Computed values

Task: estimate the DFT-PBEsol result for Ni3Pt5 (space group Cmmm) (spins ferromagnetic).
Answer: density of states within about 0.4 eV of the Fermi level 1.513 states/eV per atom, spin polarisation near the Fermi level -28.87 % and largest spin moment on one atom 0.645 μB

Q: What does DFT-PBEsol give for GeBi2Se4 (space group R-3m) (+0.8% biaxial strain in the (0001) plane)?
A: The strain normal to the (0001) plane is -1.014 %.